First-principles data

Calculations on a Zn atom (bonded to 4 O; 3.31 Å from the defect) at an O vacancy holding one H (charge -1; as H on metal; the missing O was bonded to 1 Ga and 3 Zn; nearest metals Ga at 1.7 Å, Zn at 1.8 Å, Zn at 2.3 Å, Zn at 2.6 Å and Zn at 3.1 Å) in non-crystalline Ga-Zn oxide of metal composition Ga:Zn = 1:5 with r2SCAN (remark: not checked against measurements; a learned potential made the glass; it may ionize in a larger cell; metals trap two of the electrons, and in HSE06 such forms are almost never as stable as charge +1; without the cell's charged background, about 0.2 eV higher per unit of positive charge; with the core hole its sign may differ) yield a Zn 1s binding energy shift without final-state effects, relative to the Zn average in the defect-free film of 0.27 eV and a change in the atom's initial-state Zn 1s binding energy on introducing the defect of -0.04 eV.
With r2SCAN, we obtain for a Zn atom (bonded to 4 O; 3.20 Å from the defect) at two interstitial H from a split H2 (charge 0; as one H on metal and a hydroxyl; the metals nearest to either H are Zn at 1.9 Å, In at 1.9 Å, Ga at 2.4 Å, In at 2.5 Å and Zn at 3.2 Å) in a-InGaZnO4 (low density, 4.75 g/cc) (remark: not checked against measurements; a learned potential made the glass; with the core hole its sign may differ) a Zn 1s binding energy shift without final-state effects, relative to the Zn average in the defect-free film of 0.20 eV and a change in the atom's initial-state Zn 1s binding energy on introducing the defect of 0.01 eV.